Computed values

* otherwise clean InSb(110) surface, reaction AsH2C(CH3)3(g) + CH3* → AsHC(CH3)3* + CH4(g) (exchange with a surface group; the molecule's H atom bonds to the surface group's C atom, and the rest of the molecule stays on the surface) at a surface In atom, H adsorbed on a neighbouring Sb atom, 1.80 nm² slab cell: transition-state theory on r2SCAN+rVV10 (remark: not checked against measurements) log10 of the rate constant of crossing the barrier in s⁻¹ (from the adsorbed state, 300 °C) 3.3, log10 of the rate constant of crossing the barrier in s⁻¹ (from the adsorbed state, 400 °C) 4.7, log10 of the rate constant of crossing the barrier in s⁻¹ (from the adsorbed state, 500 °C) 5.7
* 4H-SiC (P63mc), interstitial Si, 4H polytype, charge +1, spin 1/2, about C1 symmetry, nucleus: Si with 4 C at 1.82 to 2.02 Å and 1 Si at 2.36 Å, with the most spin: DD-PBE0 on HSE06 geometries (remark: this charge is never the stable one; probably depends on the cell's size; sensitive to the k-mesh) net spin on the atom (in its Voronoi cell) 0.067 electrons
* wurtzite GaN (P63mc), Mn on Ga's site next to interstitial F, charge -1, spin 2, about Cs symmetry, nucleus: Ga with 4 N at 1.96 to 2.01 Å and 1 F at 2.04 Å, 3.15 Å from the atom with the most spin, mean of 2 alike: PBEsol on HSE06 geometries (remark: the isotropic part lacks core polarization) isotropic ⁶⁹Ga hyperfine coupling a 7.40 MHz, axial ⁶⁹Ga hyperfine coupling b (A∥ = a + 2b) 1.04 MHz
* short-circuited TiN(111)/Hf₀.₅Zr₀.₅O₂(001)/TiN(111) capacitor with a polar Pca2_1 film and Ti-terminated electrodes, 8 cation planes thick, ordered alloy, rock-salt TiN strained to fit the film, abrupt single-domain model, polarization counted from cubic fluorite, with 1/2 N added for each outermost cation at its top interface, at the bottom electrode: r2SCAN+rVV10 (remark: this method missed its lab check; a band edge is near the Fermi level in r2SCAN+rVV10, so carriers may spill into the film; includes any change in the interface's bonding) effective screening length 0.046 Å
* scission of surface-bound Zn(C₂H₅)₂ into surface-bound Zn(C₂H₅) and C₂H₅ on Ru(0001) predosed with Zn to 15.7 atoms/nm², 1.02 nm² surface supercell: RPBE//rev-vdW-DF2 energy of the transition state relative to the gas-phase reactant 0.77 eV
* interstitial atom of Ti sitting inside the free-standing TiS₃ monolayer: HSE06 (remark: the same atoms are lower as another defect; such values missed their lab check) transition level above valence band (+1/0) 0.58 eV, transition level below conduction band (+1/0) 0.51 eV, transition level relative to the vacuum level (+1/0) -5.18 eV
* a-In–Ga–Zn–O with cation ratio In:Ga:Zn = 2:1:1, O atom (neighbours Ga at 1.88 Å (which has 4 O), Ga at 2.01 Å (4 O), Zn at 2.07 Å (4 O), In at 2.24 Å (5 O); 2.52 Å from the defect) at an O vacancy (charge +2; the missing O was bonded to 2 Ga and 1 Zn; nearest metals Ga at 1.8 Å, Zn at 1.9 Å, Ga at 2.7 Å, Ga at 2.7 Å and Ga at 3.4 Å): r2SCAN with half a core hole (remark: such values missed their lab check; a learned potential made the glass) shift of the onset of the O K-edge absorption (relative to the same atom without the defect) 0.49 eV, shift of the centroid of the O K-edge absorption (relative to the same atom without the defect) -0.37 eV
* antipolar orthorhombic (Pbca) ZrO2 with Ga on 3.12% of the cation sites and V on 3.12% of the cation sites, stress-free, one quasi-random Zr30GaVO64 cell: PBEsol (remark: not checked against measurements) computed band gap (counting any defect levels) 1.84 eV
* alpha-quartz SiO2 (P3221), Hf on Si's site next to S on O's site, charge +3, spin 1/2, about C1 symmetry, nucleus: O with 2 Si at 1.59 to 1.64 Å, 3.89 Å from the atom with the most spin: DD-PBE0 on HSE06 geometries isotropic ¹⁷O hyperfine coupling a -2.67 MHz, axial ¹⁷O hyperfine coupling b (A∥ = a + 2b) -0.59 MHz, quadrupole coupling eQVzz/h of ¹⁷O -5.79 MHz, net spin on the atom (in its Voronoi cell) 0.003 electrons
* missing O atom near the interface of SiO₂ on a relaxed Si₀.₅Ge₀.₅(001) substrate, layer: amorphous SiO₂, distance from interface 1: 0.0 Å, bonded atoms: 2 Si: HSE06 (remark: one site in one model; this method missed its lab check) isotropic Si-29 hyperfine coupling of the atom with the most spin (charge state -1) -733.6 MHz
* zircon (ZrSiO₄), N–N defect pair (N(O)–N(O)), charge -1, spin 1/2, about C1 symmetry, nucleus: N with 1 Si at 1.66 Å and 2 Zr at 2.04 to 2.19 Å, part of the defect, 2.76 Å from the atom with the most spin: r2SCAN on HSE06 geometries (remark: this charge is never the stable one) quadrupole coupling eQVzz/h of ¹⁴N 1.24 MHz, net spin on the atom (in its Voronoi cell) 0.155 electrons
* CH₂CNH adsorbed on Al/Cu-terminated η2-CuAl(001) (axes b < c < a): detailed balance with unit sticking on rev-vdW-DF2 (remark: this method missed its lab check on binding energies) log10 of the desorption rate constant in s⁻¹ (200 °C) -10.5, log10 of the desorption rate constant in s⁻¹ (300 °C) -5.4, log10 of the desorption rate constant in s⁻¹ (400 °C) -1.9